Calculated properties

According to DFT-PBE, neutral O in an interstitial position (O_i) in C15 Al2Ca (Fd-3m) (Al-rich limit, 24-atom supercell) (remark: doubtful: it includes the strain energy of another functional's geometry) has an E_form of -3.53 eV. According to DFT-PBEsol, neutral antisite Si on the C sublattice (SiC) (site 4 of 6) in trigonal TiSi5C6 (P3m1) (48-atom supercell, referenced to the pure elements) has an E_form of 3.98 eV.